DFT results

Q: What does DFT-PBEsol give for Br1 Cl2 K1 (space group R-3m)?
A: The E_mix (ref. KBr3 and KCl3, both R-3m) is -74.66 meV atom⁻¹.

Task: estimate the PET-OMat-S (machine-learned potential) result for scheelite-type BaWO4 (space group I41/a).
Answer: mean atomic volume 17.7 Å^3/atom

Q: What does optB86b-vdW give for Ge1 Zr2 (space group I4/mcm)?
A: The mean atomic volume is 19.9 Å^3/atom.

Q: What does optB86b-vdW give for Sr2SBr2 (space group R-3m)?
A: The min. optical phonon freq. at Γ (imag. as negative) is 57.48 cm-1.

Task: estimate the DFT (LDA) result for Pb2 S1 Sn1 Te2 (space group P3m1).
Answer: mean atomic volume 29.1 Å^3/atom

Q: What does DFT-PBEsol give for Ge1 Si1 Sn1 (space group C2/m)?
A: The mean atomic volume is 25.3 Å^3/atom.

Q: What does DFT (LDA) give for O1 Ra2 S1 (space group Imm2)?
A: The calculated E_gap is 1.59 eV.

Q: What does vdW-DF-cx give for Br1 F3 K2 Pd1 (space group Amm2)?
A: The heat of formation is -2.01 eV per atom.